Simulation summary

Q: What does MACE-MPA-0 (machine-learned potential) give for Pb substituting for Mg in MgPt2 (space group I41/amd) (1 in 8)?
A: The energy of substitution is 1.86 eV.

Q: What does r²SCAN give for the neutral gold self-interstitial in Au$_2$Ni$_3$Sn$_2$ (space group R-3m) (28 atoms/cell)?
A: The maximum host-atom displacement is 0.408 Å.

Task: estimate the r²SCAN+rVV10 result for bismuth replacing titanium in Ca$_4$TiN$_4$ (space group P-1) (1 of 4 replaced).
Answer: energy of substitution 6.64 eV

Task: estimate the MS0 result for PdSeO$_3$ (space group C2/m) (remark: doubtful: differences from other cells or methods may come from unequal k-meshes, smearings or other settings).
Answer: orientationally averaged effective hole mass (harmonic average) 2.928 m₀

Task: estimate the BEEF-vdW result for the (100) face of Rb$_2$PdH$_4$ (space group P4$_2$/mnm) (slab thickness = 8.7 Å).
Answer: ionization potential (IP) 4.56 eV

Q: What does r²SCAN give for a thin film exposing the (110) face of TiRhAs (~8 Å thick, indexed on the ordered crystal's axes, outermost As replaced by Bi)?
A: The near-Fermi-level density of states (DOS, window half-width ≈ 0.2 eV) is 0.377 states/eV per atom.

Task: estimate the r²SCAN result for the neutral nickel vacancy (site 2 of 5) in NbNi$_{14}$Zn (space group P4/mmm) (vs. pure elements, 32 atoms/cell).
Answer: E$_{form}$ 1.18 eV

Q: What does rev-vdW-DF2 give for the (100) surface of HfPdGa2 (space group Pnma) (16.3 Å film) (remark: doubtful: it includes the strain energy of another functional's geometry)?
A: The surface energy per unit area is 1.91 J m-2.

Q: What does r²SCAN give for gadolinium replacing tantalum in Ta$_2$O$_5$ (space group Cmmm) (1 of 12 replaced)?
A: The net spin magnetization integrated over the cell is 5 Bohr magnetons and the highest spin moment of any atom is 6.715 Bohr magnetons.

Q: What does WC give for aluminum replacing platinum (site 5 of 5) in TaPt$_{14}$Cu (space group P4/mmm) (doped with 7.14% aluminum)?
A: The near-Fermi-level density of states (DOS, window half-width ≈ 0.4 eV) is 0.848 states/eV per atom.

Q: What does DFT-LDA give for the (311) face of Pt (slab thickness = 3.5 Å)?
A: The work function Φ is 5.77 eV.
Experimentally, Pt (fcc, Fm-3m) has a work function of 5.32 eV.

Q: What does DFT-LDA give for Ca$_2$Sr$_6$NiPd (space group Amm2)?
A: The near-Fermi-level density of states (DOS, window half-width ≈ 0.4 eV) is 0.600 states/eV per atom and the energy relative to the composition-weighted average of CaSr$_3$Pd and CaSr$_3$Ni in their I4mm forms is 0.034 meV per atom.